Computed values

1. Al1 Se4 V1 [#65], under 5 GPa: LDA average volume per atom 19 A^3/atom